| Formula | Symmetry | Method | Remark | ΔEf [eV atom⁻¹] |
|---|---|---|---|---|
| Hf3CN2 | Immm, #71 | r2SCAN+SOC | doubtful: it includes the strain energy of another functional's geometry | -1.70 |
| Cs2PbSnBr3Cl3 | Cmmm, #65 | PET-OMAD-S (machine-learned potential) | - | -1.44 |
| LiCoPO4 | I-4, #82 | GGA-PBEsol | - | -1.92 |
| Zr2NbC3 | Immm, #71 | PET-MAD-S 1.6 (machine-learned potential) | - | -0.94 |
| MgCdSn2O6 | R3, #146 | GGA-PBEsol | - | -1.84 |
| ZrTiN2O | Cc, #9 | GGA-PBEsol | doubtful: it includes the strain energy of another functional's geometry | -2.14 |
| ThReB4 | Cmmm, #65 | SCAN | doubtful: it includes the strain energy of another functional's geometry | -0.55 |
| SnGeSe2 | P21/m, #11 | DFT-LDA | doubtful: it includes the strain energy of another functional's geometry | -0.31 |